Al8Cu4Tb (space group I4/mmm) by r²SCAN => hyperbolic window width 0.00 eV, mean imaginary part of the interband dielectric function from 800 to 2500 nm 58
BaPt2Zn3 (space group P6/mmm) by r²SCAN => hyperbolic window width 0.00 eV, mean imaginary part of the interband dielectric function from 800 to 2500 nm 26
Ca2Cu2Al3 (space group C2/m) by r²SCAN => hyperbolic window width 0.00 eV, mean imaginary part of the interband dielectric function from 800 to 2500 nm 27
Co3RuSc2 (space group P6_3/mmc) by r²SCAN => hyperbolic window width 0.00 eV, mean imaginary part of the interband dielectric function from 800 to 2500 nm 52